Relaxed structures from a DFT study of the aqueous cleavage of the Si-O bond of SiF3-OGa(OH)2(H2O) (a cluster model of a silicate of Ga) by HF with H3O⁺; 3 further explicit waters, its parts already together

They can include metastable forms and fragments. Learned potentials proposed many of the starting structures.

The reactants' complex (4 F, 1 Ga, 14 H, 8 O and 1 Si atoms, charge +1, singlet), relaxed in B3LYP-D4 in a continuum of water:
28
pbc="F F F"
O -0.103 1.844 1.19
Ga -0.021 0.153 0.129
O 1.787 0.763 -0.515
O 0.951 -0.734 1.681
O -1.73 -0.369 0.757
Si -2.668 -1.601 0.547
F -3.992 -1.496 1.434
F -2.022 -3.009 0.94
F -3.195 -1.795 -0.948
F 1.142 2.428 -2.258
O -0.789 0.997 -1.54
O 0.677 3.919 -0.155
O 1.408 -3.216 0.761
O 0.165 -1.575 -0.949
H 0.168 2.693 0.693
H 1.692 1.44 -1.274
H 0.91 -3.974 1.109
H 1.174 -1.691 1.529
H 0.664 -2.304 -0.493
H -1.616 1.481 -1.384
H -0.987 2.002 1.56
H -0.03 4.56 -0.326
H 2.364 0.048 -0.83
H 0.862 3.482 -1.029
H 2.32 -3.527 0.647
H 0.456 -0.691 2.516
H -0.125 1.647 -1.952
H 0.539 -1.475 -1.84

The products' complex (4 F, 1 Ga, 14 H, 8 O and 1 Si atoms, charge +1, singlet), relaxed in B3LYP-D4 in a continuum of water:
28
pbc="F F F"
O 0.336 0.895 0.746
Ga 0.897 0.439 -1.135
O -0.994 -0.306 -1.402
O 2.715 1.227 -0.547
O 1.53 -1.369 -0.378
Si -1.348 -2.389 2.075
F -1.547 -3.75 1.204
F -1.953 -1.481 0.761
F -0.756 -3.272 3.376
F -2.608 -1.878 2.971
O 0.078 -1.51 1.955
O 0.24 2.305 -1.645
O -1.589 2.718 0.288
O 1.459 0.135 -2.875
H 0.149 0.107 1.316
H -1.052 -0.917 -2.156
H 2.673 1.9 0.154
H 3.225 1.621 -1.276
H 1.066 -1.627 0.455
H 0.725 -1.691 2.656
H -0.449 1.5 0.783
H -0.516 2.628 -1.09
H -1.362 -0.783 -0.618
H -0.037 2.371 -2.574
H -1.65 3.544 0.794
H -2.506 2.431 0.143
H 1.861 -0.739 -2.982
H 1.412 -2.108 -0.999

An intermediate (4 F, 1 Ga, 14 H, 8 O and 1 Si atoms, charge +1, singlet), relaxed in B3LYP-D4 in a continuum of water:
28
pbc="F F F"
O 1.235 -1.496 0.062
Ga -0.687 -0.832 0.201
O -1.314 -2.762 0.472
O -2.652 -0.24 0.101
O -0.134 1.01 -0.246
Si 1.113 2.17 0.317
F 2.243 3.205 0.982
F -0.007 3.409 0.154
F 2.198 0.853 0.515
F 1.669 2.385 -1.27
O 0.48 1.821 2.04
O -0.776 -1.234 -1.765
O 0.957 0.273 -3.022
O -0.635 -0.423 2.051
H 1.814 -0.712 0.241
H -1.255 -3.088 1.387
H -3.272 -0.853 -0.33
H -3.029 -0.046 0.978
H 0.027 0.873 2.151
H 1.132 1.937 2.75
H 1.467 -2.172 0.721
H -0.111 -0.668 -2.282
H -0.882 -3.431 -0.088
H -1.639 -1.118 -2.196
H 1.771 -0.201 -3.254
H 1.24 0.995 -2.424
H -0.175 -1.09 2.583
H -0.777 1.437 -0.831

An intermediate (4 F, 1 Ga, 14 H, 8 O and 1 Si atoms, charge +1, singlet), relaxed in B3LYP-D4 in a continuum of water:
28
pbc="F F F"
O 1.648 -1.499 -0.717
Ga -0.287 -1.015 -0.403
O -0.814 -2.963 -0.303
O -2.196 -0.478 -0.263
O 0.226 0.846 -0.571
Si 1.454 1.967 0.209
F 2.594 2.994 0.896
F 0.154 2.998 0.652
F 2.711 0.864 -0.289
F 1.566 2.754 -1.285
O 1.26 1.07 1.712
O -0.57 -1.216 -2.408
O -2.345 1.871 0.831
O -0.002 -1.049 1.548
H 2.211 -0.691 -0.572
H -0.428 -3.476 0.429
H -2.789 -1.112 0.174
H -2.303 0.424 0.202
H -0.824 -1.022 2.066
H 2.09 0.968 2.199
H 2.008 -2.21 -0.16
H 0.217 -1.069 -2.961
H -0.694 -3.491 -1.112
H -1.283 -0.673 -2.789
H -2.579 1.861 1.772
H -1.447 2.271 0.791
H 0.532 -0.161 1.745
H -0.11 1.238 -1.39

An intermediate (4 F, 1 Ga, 14 H, 8 O and 1 Si atoms, charge +1, singlet), relaxed in B3LYP-D4 in a continuum of water:
28
pbc="F F F"
O -1.951 0.7 -1.725
Ga -0.947 -0.427 -0.365
O -1.576 -2.052 -1.442
O -2.745 -0.702 0.598
O -0.482 1.052 0.638
Si 0.215 2.488 0.439
F 1.193 2.309 1.854
F -0.431 3.835 1.106
F 1.587 2.69 -0.432
F -0.678 2.863 -1.021
O 1.812 -0.318 2.172
O 0.664 -0.523 -1.567
O 2.94 -0.467 -0.331
O -0.112 -1.672 0.968
H -1.574 1.615 -1.65
H -2.207 -2.647 -1
H -3.346 0.061 0.54
H -2.661 -0.908 1.545
H 0.617 -1.218 1.492
H 2.199 -0.537 3.034
H -1.886 0.428 -2.656
H 1.572 0.636 2.198
H -0.865 -2.612 -1.8
H 0.688 0.148 -2.268
H 2.686 -0.465 0.623
H 3.461 -1.274 -0.461
H 1.57 -0.505 -1.103
H 0.256 -2.498 0.613

An intermediate (4 F, 1 Ga, 14 H, 8 O and 1 Si atoms, charge +1, singlet), relaxed in B3LYP-D4 in a continuum of water:
28
pbc="F F F"
O 1.459 -0.799 -1.93
Ga -0.292 -0.84 -0.89
O 0.277 -2.614 -0.027
O -0.667 1.103 -1.426
O 0.8 0.034 0.613
Si 0.819 0.078 2.306
F -0.11 -1.35 2.323
F 1.975 -0.69 3.151
F -0.363 0.839 3.12
F 1.739 1.474 2.266
O -2.294 1.859 0.583
O -1.943 -0.798 0.328
O 2.583 1.377 -0.853
O -1.126 -1.633 -2.346
H 1.328 -0.846 -2.892
H 0.211 -2.591 0.949
H -1.237 1.581 -0.767
H -1.127 1.157 -2.28
H -3.124 2.343 0.438
H -1.906 2.234 1.391
H 2.015 0.002 -1.747
H -1.788 -1.222 1.192
H -0.254 -3.371 -0.329
H -2.248 0.127 0.527
H 3.504 1.405 -0.547
H 2.389 2.265 -1.194
H -2.06 -1.803 -2.159
H 1.441 0.678 0.202
